First-principles data

crystal; symmetry; method; ⟨v_F⟩ [10⁵ m/s]
CrIr; P4/mmm; PBEsol; 4.266